First-principles data

| formula | case | functional | remark | 0 K thermochemical threshold energy [eV] |
|---|---|---|---|---|
| H⁻ formation from gaseous HfH3Cl by electron-induced ion-pair dissociation, leaving HfH2Cl⁺ | - | B2GP-PLYP-D3(BJ)//ωB97X-D3(BJ) | not checked against measurements | 10.17 |
| gas-phase dissociative ionization e⁻ + TiCl2(NMe2) → TiCl(NMe2)⁺ + Cl + 2 e⁻ | - | ωB97M-V//ωB97X-D3(BJ) | not checked against measurements | 11.56 |
| Ru(CO)⁺ formation from gas-phase RuF(CO) (e⁻ + RuF(CO) → Ru(CO)⁺ + F + 2e⁻) | - | r2SCAN-D4//ωB97X-D3(BJ) | not checked against measurements | 12.22 |
| gas-phase dissociative electron attachment e⁻ + SiMe3(tBu) → SiMe2(tBu) + CH3⁻ | - | PBE0-D3(BJ)//ωB97X-D3(BJ) | not checked against measurements | 3.85 |
| gas-phase ion-pair formation e⁻ + HfCp(NH2)2 → Hf(NH2)2⁺ + Cp⁻ + e⁻ | - | PBE0-D3(BJ)//ωB97X-D3(BJ) | not checked against measurements | 8.73 |
| the gas-phase dissociative electron attachment e⁻ + ZnEt(OEt) → ZnEt + OEt⁻ | - | r2SCAN-D4//ωB97X-D3(BJ) | not checked against measurements | 1.97 |
| gas-phase dissociative ionization e⁻ + Hnacnac → CH3NHC(CH2)CHC(CH3)NCH3⁺ (rearranged) + H + 2 e⁻ | parent molecule: N,N'-dimethyl-2,4-pentanediimine (enamine) | PBE0-D3(BJ)//ωB97X-D3(BJ) | - | 10.28 |
| the gas-phase dissociative ionization e⁻ + LaCl2(NEtMe) → LaCl(NEtMe)⁺ + Cl + 2 e⁻ | - | B2GP-PLYP-D3(BJ)//ωB97X-D3(BJ) | not checked against measurements | 10.47 |
| gas-phase ion-pair formation e⁻ + RhCp(C4H6) → RhCp⁻ + 1,3-C4H6⁺ + e⁻ | ligand: butadiene | ωB97M-V//ωB97X-D3(BJ) | not checked against measurements | 11.31 |
| the gas-phase ion-pair formation e⁻ + BCl(NEtMe) → BCl⁻ + NEtMe⁺ (rearranged) + e⁻ | - | ωB97M-V//ωB97X-D3(BJ) | not checked against measurements | 8.84 |
| dissociative (e,2e) reaction of gas-phase HfFCl leading to neutral HfCl and the F⁺ ion | - | r2SCAN-D4//ωB97X-D3(BJ) | not checked against measurements | 24.51 |
| the gas-phase dissociative ionization e⁻ + ZnCl2(NCMe) → ZnCl2⁺ + MeCN + 2 e⁻ | NCMe: acetonitrile | B2GP-PLYP-D3(BJ)//ωB97X-D3(BJ) | not checked against measurements | 12.35 |